crystal; symmetry; case; functional; remark; segregation energy per Pt atom from the bulk to the relaxed fracture surface (negative for an embrittler) [eV]; relative change in relaxed work of separation with respect to the pure crystal [%]
copper; Fm-3m; decohesion at a (111) layer of platinum atoms substituting for copper, 4.52 Pt atoms/nm² (1 per 4 primitive surface cells), charge-neutral supercell, cleaved between atomic layers 2.06 Å apart; r2SCAN meta-GGA; this method missed its lab check; -0.11; -2.6